{"formula": "SnGe2(110) surface", "sg": "Imma, #74", "case": "8.0 Å layer with hydrogen surface passivation", "xc": "PBEsol", "conduction band minimum below the vacuum level [eV]": 3.49}
{"formula": "Fe2MoV(110) surface", "sg": "P4/mmm, #123", "case": "7.7 Å thick film", "xc": "r2SCAN", "work function φ [eV]": 4.68}
{"formula": "ZrAuAl2", "sg": "P4/mmm", "case": "Zn substituting for Al, 1 in 16", "xc": "HSE06", "DOS near E_F (about ±0.4 eV) [states/eV per atom]": 0.338}
{"formula": "SnGe4(101) surface", "sg": "I4_1/a, #88", "case": "9.9 Å layer with hydrogen surface passivation", "xc": "SevenNet-l3i5 (machine-learned potential)", "surface formation energy with respect to the bulk and H2 molecules [J/m2]": 0.593}
{"formula": "Pt2B", "sg": "P63/mmc", "case": "Mg substituting for Pt, 1 in 16", "xc": "AM05", "DOS near E_F (about ±0.4 eV) [states/eV per atom]": 0.424}
{"formula": "Mn6InGa3Al2", "sg": "Cm", "xc": "PBEsol", "magnetic moment per atom [μ_B/atom]": 1.21}
{"formula": "TiZrMg2N4", "sg": "P2/m, #10", "case": "Sc_Zr center, substituted fraction x = 1/4", "xc": "mTASK", "theoretical largest energy gap near the Fermi level [eV]": 1.421, "theoretical energy separation between the highest filled and lowest empty states [eV]": 0.000}
{"formula": "MnPbBr4", "sg": "P2/m, #10", "case": "2D sheet, 2L", "xc": "HLE16", "theoretical E_gap [eV]": 3.17}